Q: What does AM05 give for HfSi2 (Fddd)?
A: The E_form is -0.7 eV per atom.

Q: What does PBE+D3(BJ) give for Ge₂N₂O (Cmc2₁, orthorhombic)?
A: The E_form is -0.5 eV per atom.

Q: What does MACE-MPA-0 (machine-learned potential) give for ordered CoPdGe₀.₅Si₁.₅ (Pm, monoclinic)?
A: The E_form is -0.5 eV per atom.

Q: What does DFT (r2SCAN) give for SrHg₂PAs (P4mm, tetragonal)?
A: The E_form is -0.3 eV per atom.

Task: estimate the PET-MAD-S 1.6 (machine-learned potential) result for V₆AlSiC₄ (P6̄m2, hexagonal).
Answer: E_form -0.6 eV per atom

Task: estimate the DFT-PBEsol result for Ge₅Si₇ (Cm, monoclinic).
Answer: E_form 0.0 eV per atom

Q: What does DFT-PBE give for NiCuSn₂ (P3̄m1, trigonal) (remark: doubtful: it includes the strain energy of another functional's geometry)?
A: The E_form is -0.1 eV per atom.

Task: estimate the DFT (LDA) result for ordered Sn₀.₅Ge₀.₂₅Si₀.₂₅O₂ (Cmm2, orthorhombic) (remark: doubtful: it includes the strain energy of another functional's geometry).
Answer: E_form -2.2 eV per atom

Q: What does DFT-PBE give for Pr₂Cu₉Mn₃As₇ (Pm, monoclinic)?
A: The E_form is -0.3 eV per atom.

Task: estimate the MACE-MPA-0 (machine-learned potential) result for TaCrN2 (Imm2).
Answer: E_form -0.8 eV per atom

Task: estimate the DFT-PBE result for Na₆CTe (Pmmm, orthorhombic) (remark: doubtful: it includes the strain energy of another functional's geometry).
Answer: E_form 0.2 eV per atom

Task: estimate the DFT (r2SCAN) result for HfSnO₄ (P4̄m2, tetragonal).
Answer: E_form -2.8 eV per atom